Simulation summary

[HSE06@PBE] MgZnSSe (space group P3m1): calculated smallest direct gap = 2.598 eV